{"formula": "Pb5S2Te3", "sg": "C2/m, No. 12", "xc": "DFT-LDA", "remark": "without LO-TO splitting", "top zone-centre optical mode [cm⁻¹]": 208}
{"formula": "strontium aluminum niobate (Sr2AlNbO6)", "sg": "I4/m, No. 87", "xc": "DFT (PBEsol)", "remark": "without LO-TO splitting", "top zone-centre optical mode [cm⁻¹]": 835}
{"formula": "GaAlSSe2", "sg": "Cc, No. 9", "xc": "r2SCAN meta-GGA", "remark": "without LO-TO splitting", "top zone-centre optical mode [cm⁻¹]": 480}
{"formula": "CsAuTe", "sg": "Cmcm, No. 63", "xc": "DFT (PBEsol)", "remark": "without LO-TO splitting", "top zone-centre optical mode [cm⁻¹]": 193}
{"formula": "B5Bi2As2Sb", "sg": "R3m, No. 160", "xc": "DFT (PBEsol)", "remark": "without LO-TO splitting", "top zone-centre optical mode [cm⁻¹]": 666}
{"formula": "VWAgPt", "sg": "Pmmm, No. 47", "xc": "HSE12s", "remark": "without LO-TO splitting", "top zone-centre optical mode [cm⁻¹]": 233}
{"formula": "Pb3Sn2Se4Te", "sg": "R3m", "xc": "DFT (PBEsol)", "remark": "without LO-TO splitting", "top zone-centre optical mode [cm⁻¹]": 150}
{"formula": "Ir3Co", "sg": "Pm-3m, No. 221", "case": "cell parameters taken from Ir3Rh", "xc": "r2SCAN meta-GGA", "remark": "without LO-TO splitting", "top zone-centre optical mode [cm⁻¹]": 155}
{"formula": "CdMg3O4", "sg": "R3m, No. 160", "xc": "PET-OMat-S (machine-learned potential)", "remark": "without LO-TO splitting", "top zone-centre optical mode [cm⁻¹]": 642}
{"formula": "ZnCdSe2", "sg": "P4/mmm, No. 123", "xc": "BEEF-vdW", "remark": "without LO-TO splitting", "top zone-centre optical mode [cm⁻¹]": 161}
{"formula": "inverse Heusler Mn2RuSn", "sg": "F-43m", "case": "-1.5% biaxial strain in the (111) plane, other dimensions held", "xc": "SevenNet-l3i5 (machine-learned potential)", "remark": "without LO-TO splitting", "top zone-centre optical mode [cm⁻¹]": 220}
{"formula": "HgSn2ZnTe4", "sg": "C2/m, No. 12", "xc": "DFT (PBEsol)", "remark": "without LO-TO splitting", "top zone-centre optical mode [cm⁻¹]": 134}
{"formula": "NaAgPtCl6", "sg": "P312, No. 149", "xc": "HSE06 hybrid DFT", "remark": "without LO-TO splitting", "top zone-centre optical mode [cm⁻¹]": 343}
{"formula": "Mg3ZnTi2O8", "sg": "R-3m, No. 166", "xc": "SevenNet-l3i5 (machine-learned potential)", "remark": "without LO-TO splitting", "top zone-centre optical mode [cm⁻¹]": 748}
{"formula": "BeCdSeTe", "sg": "Pmm2, No. 25", "case": "under biaxial strain of +1.5% in the (100) plane", "xc": "PET-MAD-S 1.6 (machine-learned potential)", "remark": "without LO-TO splitting", "top zone-centre optical mode [cm⁻¹]": 452}
{"formula": "LaBiRuAlO6", "sg": "R3, No. 146", "xc": "SevenNet-0 (machine-learned potential)", "remark": "without LO-TO splitting", "top zone-centre optical mode [cm⁻¹]": 661}
{"formula": "YTiN", "sg": "P4/nmm", "xc": "r2SCAN meta-GGA", "remark": "without LO-TO splitting", "top zone-centre optical mode [cm⁻¹]": 525}
{"formula": "NbRuIrCo", "sg": "Pmmm, No. 47", "case": "under biaxial strain of +1.6% in the (001) plane", "xc": "HSE06 hybrid DFT", "remark": "without LO-TO splitting", "top zone-centre optical mode [cm⁻¹]": 222}
{"formula": "Li2AlF5", "sg": "P4/mmm, No. 123", "xc": "DFT (PBEsol)", "remark": "without LO-TO splitting", "top zone-centre optical mode [cm⁻¹]": 806}
{"formula": "Ge5SSe3Te", "sg": "R3m, No. 160", "case": "at p = 6 GPa", "xc": "MACE-MPA-0 (machine-learned potential)", "remark": "doubtful: this method may have relaxed the cell to another structure than the given one; without LO-TO splitting", "top zone-centre optical mode [cm⁻¹]": 214}
{"formula": "In3GaAl3Sb7", "sg": "R3m, No. 160", "xc": "PET-MAD-S 1.6 (machine-learned potential)", "remark": "without LO-TO splitting", "top zone-centre optical mode [cm⁻¹]": 318}
{"formula": "Y2ZrP3", "sg": "I4/mmm, No. 139", "case": "under biaxial strain of +0.5% in the (001) plane", "xc": "HSE06 hybrid DFT", "remark": "without LO-TO splitting", "top zone-centre optical mode [cm⁻¹]": 342}
{"formula": "silver aluminum diselenide (AgAlSe2)", "sg": "P3m1, No. 156", "xc": "r2SCAN meta-GGA", "remark": "without LO-TO splitting", "top zone-centre optical mode [cm⁻¹]": 362}
{"formula": "Ti3In2", "sg": "R-3m, No. 166", "xc": "r2SCAN meta-GGA", "remark": "doubtful; without LO-TO splitting", "top zone-centre optical mode [cm⁻¹]": 243}
{"formula": "Mg3AuAg2", "sg": "P4/mmm, No. 123", "xc": "HSE06 hybrid DFT", "remark": "without LO-TO splitting", "top zone-centre optical mode [cm⁻¹]": 253}
{"formula": "Sr2Ru4Ge2AsP", "sg": "Amm2, No. 38", "xc": "HSE06 hybrid DFT", "remark": "without LO-TO splitting", "top zone-centre optical mode [cm⁻¹]": 394}
{"formula": "MoMn2Al", "sg": "Fm-3m", "case": "-1.5% biaxial strain in the (001) plane", "xc": "DFT (PBEsol)", "remark": "without LO-TO splitting", "top zone-centre optical mode [cm⁻¹]": 377}
{"formula": "Tl2SiSe3", "sg": "P-1, No. 2", "case": "under biaxial strain of -0.8% in the (001) plane", "xc": "SevenNet-0 (machine-learned potential)", "remark": "without LO-TO splitting", "top zone-centre optical mode [cm⁻¹]": 395}
{"formula": "ZnAlPSe", "sg": "R3m, No. 160", "xc": "DFT (PBEsol)", "remark": "without LO-TO splitting", "top zone-centre optical mode [cm⁻¹]": 434}
{"formula": "SrSn5", "sg": "P6/mmm, No. 191", "case": "cell parameters taken from SrIn5", "xc": "DFT-LDA", "remark": "without LO-TO splitting", "top zone-centre optical mode [cm⁻¹]": 156}
{"formula": "NiSiP2", "sg": "P-4m2", "xc": "DFT-LDA", "remark": "without LO-TO splitting", "top zone-centre optical mode [cm⁻¹]": 537}
{"formula": "Y2RuAgC", "sg": "P4/mmm", "xc": "MACE-MPA-0 (machine-learned potential)", "remark": "without LO-TO splitting", "top zone-centre optical mode [cm⁻¹]": 666}